[DFT-r2SCAN] Ba3Au2Zn2As4 (P-3m1), Mg substituting for Au, 1 in 6: ΔE_sub = 0.7 eV
[DFT-HSE06] tetragonal Ti2Ge (I4/mmm, no. 139), lead replacing germanium, sublattice concentration 1/10: ΔE_sub = 1.9 eV
[DFT-PBEsol] trigonal Y3Ni2AuIn3 (P31m, no. 157), lanthanum replacing yttrium, sublattice concentration 1/9: ΔE_sub = 0.2 eV
[DFT-PBEsol] L12 Fe3Pt (Pm-3m, no. 221), vanadium replacing platinum, sublattice concentration 1/8 (remark: doubtful): ΔE_sub = 0.2 eV